{"formula": "Si2As2O7", "sg": "P-1", "xc": "r2SCAN+rVV10", "electrons per atom (filled shells, O 2p)": 5.1, "band centre from the valence band top (filled shells, O 2p) [eV]": -3.19}
{"formula": "orthorhombic As1 Bi1 S1 Sn1", "sg": "Pmm2", "xc": "r2SCAN+rVV10", "electrons per atom (filled shells, As 4s)": 1.7, "band centre from the Fermi level (filled shells, As 4s) [eV]": -11.09, "electrons per atom (filled shells, As 4p)": 3.6, "band centre from the Fermi level (filled shells, As 4p) [eV]": -3.40, "electrons per atom (filled shells, S 3p)": 4.6, "band centre from the Fermi level (filled shells, S 3p) [eV]": -3.98}
{"formula": "La6Ru3Au", "sg": "P21/m", "xc": "r²SCAN", "electrons per atom (filled shells, Au 5d)": 9.6, "band centre from the Fermi level (filled shells, Au 5d) [eV]": -4.91}
{"formula": "rhombohedral B2 Ba3 Pt7", "sg": "R-3m", "xc": "r²SCAN", "electrons per atom (filled shells, Ba 5p)": 6.0, "band centre from the Fermi level (filled shells, Ba 5p) [eV]": -13.60, "electrons per atom (filled shells, Pt 5d)": 9.1, "band centre from the Fermi level (filled shells, Pt 5d) [eV]": -3.47, "electrons per atom (filled shells, B 2p)": 2.6, "band centre from the Fermi level (filled shells, B 2p) [eV]": -5.12}
{"formula": "cubic O7 Sn1 V2", "sg": "Pa-3", "xc": "r²SCAN", "electrons per atom (filled shells, O 2p)": 4.8, "band centre from the valence band top (filled shells, O 2p) [eV]": -2.02}
{"formula": "rhombohedral As1 Bi1 La1 Y1", "sg": "R3m", "xc": "r2SCAN+rVV10", "electrons per atom (filled shells, La 5d)": 2.0, "electrons per atom (filled shells, La 4f)": 0.2, "band centre from the Fermi level (filled shells, La 4f) [eV]": -1.44, "electrons per atom (filled shells, Y 4d)": 1.9, "electrons per atom (filled shells, Bi 6s)": 1.6, "band centre from the Fermi level (filled shells, Bi 6s) [eV]": -10.32}
{"formula": "tetragonal O5 Re1 Y2", "sg": "I4/m", "xc": "r²SCAN", "electrons per atom (filled shells, Y 4d)": 1.1, "band centre from the valence band top (filled shells, Y 4d) [eV]": -3.84, "electrons per atom (filled shells, Re 5d)": 4.6, "band centre from the valence band top (filled shells, Re 5d) [eV]": -4.41, "electrons per atom (filled shells, O 2p)": 4.9, "band centre from the valence band top (filled shells, O 2p) [eV]": -3.38}
{"formula": "Cu3Co3Te2O16", "sg": "P1", "xc": "r2SCAN+U", "electrons per atom (filled shells, Te 5p)": 1.3, "band centre from the valence band top (filled shells, Te 5p) [eV]": -6.09, "electrons per atom (filled shells, O 2p)": 4.9, "band centre from the valence band top (filled shells, O 2p) [eV]": -3.45}
{"formula": "orthorhombic Fe1 Nd1 O3", "sg": "Pnma", "xc": "r2SCAN+U", "electrons per atom (filled shells, Nd 5d)": 1.2, "band centre from the valence band top (filled shells, Nd 5d) [eV]": -3.01, "electrons per atom (filled shells, Fe 3d)": 5.7, "band centre from the valence band top (filled shells, Fe 3d) [eV]": -5.46, "electrons per atom (filled shells, O 2p)": 5.0, "band centre from the valence band top (filled shells, O 2p) [eV]": -2.47}
{"formula": "Mn6(PO4)4·H2O", "sg": "Cc", "xc": "r2SCAN+U", "electrons per atom (filled shells, Mn 3d)": 5.2, "band centre from the valence band top (filled shells, Mn 3d) [eV]": -2.28, "electrons per atom (filled shells, H 1s)": 0.4, "band centre from the valence band top (filled shells, H 1s) [eV]": -8.24, "electrons per atom (filled shells, P 3p)": 1.0, "band centre from the valence band top (filled shells, P 3p) [eV]": -6.35}
{"formula": "cubic Al7 Cu16 Er6", "sg": "Fm-3m", "xc": "r²SCAN", "electrons per atom (filled shells, Er 5d)": 2.3, "band centre from the Fermi level (filled shells, Er 5d) [eV]": -2.19, "electrons per atom (filled shells, Cu 3d)": 9.7, "band centre from the Fermi level (filled shells, Cu 3d) [eV]": -3.37, "electrons per atom (filled shells, Al 3p)": 2.7, "band centre from the Fermi level (filled shells, Al 3p) [eV]": -3.01}
{"formula": "monoclinic Ag1 Al3 Y6", "sg": "P21/m", "xc": "r²SCAN", "electrons per atom (filled shells, Y 4d)": 2.1, "band centre from the Fermi level (filled shells, Y 4d) [eV]": -1.55, "electrons per atom (filled shells, Ag 4d)": 9.7, "band centre from the Fermi level (filled shells, Ag 4d) [eV]": -5.17, "electrons per atom (filled shells, Al 3p)": 2.3, "band centre from the Fermi level (filled shells, Al 3p) [eV]": -1.87}
{"formula": "rhombohedral La6 Rh1 Ru1", "sg": "R-3", "xc": "r²SCAN", "electrons per atom (filled shells, La 5d)": 2.1, "band centre from the Fermi level (filled shells, La 5d) [eV]": -1.48, "electrons per atom (filled shells, La 4f)": 0.1, "band centre from the Fermi level (filled shells, La 4f) [eV]": -1.74, "electrons per atom (filled shells, Ru 4d)": 7.4, "band centre from the Fermi level (filled shells, Ru 4d) [eV]": -2.32}
{"formula": "La3AgO", "sg": "Cmcm", "xc": "r2SCAN+rVV10", "electrons per atom (filled shells, O 2p)": 4.7, "band centre from the Fermi level (filled shells, O 2p) [eV]": -5.02}
{"formula": "RbV(HPO3)2", "sg": "Cmc21", "xc": "r2SCAN+U", "electrons per atom (filled shells, P 3p)": 1.5, "band centre from the valence band top (filled shells, P 3p) [eV]": -6.95, "electrons per atom (filled shells, O 2p)": 5.1, "band centre from the valence band top (filled shells, O 2p) [eV]": -4.43}
{"formula": "rhombohedral Cu2 Pt1 Sn4", "sg": "R-3m", "xc": "r²SCAN", "electrons per atom (filled shells, Sn 5p)": 2.6, "band centre from the Fermi level (filled shells, Sn 5p) [eV]": -3.64}
{"formula": "monoclinic Ga1 Na1 O5 Te1", "sg": "C2/c", "xc": "r²SCAN", "electrons per atom (filled shells, Ga 4s)": 0.5, "band centre from the valence band top (filled shells, Ga 4s) [eV]": -5.90, "electrons per atom (filled shells, Ga 4p)": 0.8, "band centre from the valence band top (filled shells, Ga 4p) [eV]": -3.61, "electrons per atom (filled shells, Te 5s)": 0.7, "band centre from the valence band top (filled shells, Te 5s) [eV]": -9.62}
{"formula": "orthorhombic Au1 Ca2 Ge2 Si1", "sg": "Fmmm", "xc": "r²SCAN", "electrons per atom (filled shells, Au 5d)": 9.7, "band centre from the Fermi level (filled shells, Au 5d) [eV]": -5.60, "electrons per atom (filled shells, Ge 4s)": 1.4, "band centre from the Fermi level (filled shells, Ge 4s) [eV]": -9.33, "electrons per atom (filled shells, Ge 4p)": 3.5, "band centre from the Fermi level (filled shells, Ge 4p) [eV]": -3.30}
{"formula": "Sc2Ti4Al3N3", "sg": "C2/c", "xc": "r²SCAN", "electrons per atom (filled shells, N 2p)": 4.1, "band centre from the Fermi level (filled shells, N 2p) [eV]": -5.21}
{"formula": "monoclinic Ba1 Hf2 O5", "sg": "C2/m", "xc": "r²SCAN", "electrons per atom (filled shells, Ba 5p)": 5.9, "band centre from the valence band top (filled shells, Ba 5p) [eV]": -10.61, "electrons per atom (filled shells, Hf 5d)": 1.8, "band centre from the valence band top (filled shells, Hf 5d) [eV]": -3.24, "electrons per atom (filled shells, O 2p)": 5.0, "band centre from the valence band top (filled shells, O 2p) [eV]": -2.25}
{"formula": "monoclinic Lu1 P2 S6 Tl1", "sg": "P21", "xc": "r²SCAN", "electrons per atom (filled shells, P 3p)": 2.9, "electrons per atom (filled shells, S 3p)": 4.5, "band centre from the valence band top (filled shells, S 3p) [eV]": -2.54}
{"formula": "trigonal Al3 Ni2 Pt1", "sg": "P-3m1", "xc": "r²SCAN", "electrons per atom (filled shells, Ni 3d)": 9.0, "band centre from the Fermi level (filled shells, Ni 3d) [eV]": -2.22, "electrons per atom (filled shells, Pt 5d)": 9.1, "band centre from the Fermi level (filled shells, Pt 5d) [eV]": -4.88, "electrons per atom (filled shells, Al 3p)": 2.3, "band centre from the Fermi level (filled shells, Al 3p) [eV]": -4.82}
{"formula": "orthorhombic In2 Mg1", "sg": "Immm", "xc": "r²SCAN", "electrons per atom (filled shells, In 5s)": 1.4, "band centre from the Fermi level (filled shells, In 5s) [eV]": -4.95, "electrons per atom (filled shells, In 5p)": 2.2, "band centre from the Fermi level (filled shells, In 5p) [eV]": -3.31}
{"formula": "Bi3TiSbO9", "sg": "P21", "xc": "r²SCAN", "electrons per atom (filled shells, Bi 6s)": 1.8, "band centre from the valence band top (filled shells, Bi 6s) [eV]": -7.91, "electrons per atom (filled shells, Bi 6p)": 1.3, "band centre from the valence band top (filled shells, Bi 6p) [eV]": -3.39, "electrons per atom (filled shells, Ti 3d)": 2.0, "band centre from the valence band top (filled shells, Ti 3d) [eV]": -2.98}